Simulation summary

Within DFT-PBEsol, an ultrathin sheet of Pt1 S2 Se2 Zr1 (remark: doubtful) is found to have a CBM depth below vacuum of 4.8 eV.

An ultrathin sheet of indium monoselenide (InSe) (+0.75% biaxial strain in its plane) was studied in DFT-PBE, where its CBM depth below vacuum equals 4.6 eV.

Within DFT-PBE, an ultrathin sheet of Ge5 O3 Se3 Sn1 (remark: doubtful) is found to have a CBM depth below vacuum of 3.5 eV.

Within DFT-PBEsol, an ultrathin sheet of tungsten diselenide (WSe2) (on the lattice of WS2) is found to have a CBM depth below vacuum of 3.6 eV.